## SnPb4S3Se2 [Cm], phosphorus substitutional on selenium (next to 6 Pb), site fraction 1/6
r2SCAN-L results
remark: doubtful: it includes the strain energy of another functional's geometry
energy of substitution: 1.84 eV

## Al2Ag5 [P-1], indium substitutional on aluminum, site fraction 1/8
WC results
remark: doubtful: it includes the strain energy of another functional's geometry
energy of substitution: 0.31 eV

## Ni3Mg2O8 [C2/m], chlorine substitutional on oxygen (next to 1 Mg and 2 Ni), site fraction 1/16
r2SCAN+rVV10 results
energy of substitution: 1.26 eV

## GaInSb2 [Pm], silicon substitutional on antimony (site 5 of 6), site fraction 1/12
r2SCAN+D3(BJ)-ATM results
energy of substitution: 0.93 eV